DFT results

compound & space group & case & functional & remark & result & experimental value \\
\hline
cubic CdKRbTe & F-43m, #216 & - & DFT-r2SCAN & - & B$_0$ 15 GPa & - \\
trigonal Sn$_2$Au$_2$Co & P3m1, #156 & - & DFT-PBEsol & - & formation energy -0.02 eV per atom & - \\
monoclinic Zn$_3$Ag$_7$ & C2/m, #12 & (001) biaxial strain, ε = -2% & DFT-r2SCAN & - & average volume per atom 16.1 Å³ per atom & - \\
monoclinic Cd$_3$Au$_8$ & C2/m, #12 & constrained to the Au$_8$Ag$_3$ lattice & PET-OMat-S (machine-learned potential) & - & G$_{Hill}$ 22.41 GPa; Young's modulus (Voigt–Reuss–Hill average) 63.78 GPa; Poisson's ratio (Hill) 0.423; polycrystalline longitudinal sound velocity 3.221 km/s; speed of sound (shear waves, polycrystal) 1.179 km/s; θ$_D$ from elastic constants 152.3 K & - \\
wurtzite GaP & P63mc & - & DFT-PBEsol & - & CBM effective mass 0.18 m_e & GaP (zincblende, F-43m): electron mass = 0.35 m_e (X minimum) \\
Co2B & Fddd & - & OFR2 & - & net spin moment 0.75 μ_B/atom & Co2B (I4/mcm): saturation moment per atom = 0.507 μB (printed per 3d atom) \\
PbBeZn2Te4 & P3m1 & - & DFT-HSE06 & - & formation energy -0.42 eV per atom & - \\
tetragonal CoCdOS & P4/nmm, #129 & - & BLYP & - & average volume per atom 17.1 Å³ per atom & - \\
NiAu2InBi & P3m1 & on the lattice of PdAu2InBi & DFT-r2SCAN & - & D(E) averaged from about 0.2 eV below to about 0.2 eV above E$_F$ 0.543 states/eV per atom & - \\
monoclinic AlCuS$_2$ & Cm, #8 & - & DFT-r2SCAN & - & median energy of optical excitations 6.266 eV; total energy with respect to the I-42d-ordered phase 121.4 meV per atom & - \\
trigonal ordered Hg$_{0.5}$Zn$_{0.5}$Se$_{0.5}$Te$_{0.5}$ & P3m1, #156 & - & Stillinger-Weber (force field) & - & average volume per atom 28.0 Å³ per atom & - \\
orthorhombic ordered SnS$_{0.75}$Te$_{0.25}$ & Cmmm, #65 & at a pressure of 8 GPa & SG4 & - & average volume per atom 22.5 Å³ per atom & - \\
rhombohedral HfZnO$_3$ & R-3c, #167 & - & DFT (LDA) & doubtful: it includes the strain energy of another functional's geometry & formation energy -2.91 eV per atom & - \\
GeSiO4 & I41md & +3% biaxial strain in the (001) plane, other dimensions held & PBEsol+D3(BJ) & - & energy difference ΔE with respect to the unstrained lattice 23.15 meV per atom; average of the two in-plane principal stresses (tension taken as positive) 13.54 GPa & - \\
monoclinic SnBa$_2$Te$_5$ & Cm, #8 & - & DFT-PBEsol & - & formation energy -0.89 eV per atom & - \\
tetragonal Pb$_4$SnS$_2$Te$_3$ & I4mm, #107 & - & PET-OMAD-S (machine-learned potential) & without LO-TO splitting & highest optical phonon frequency at Γ 185 1/cm & - \\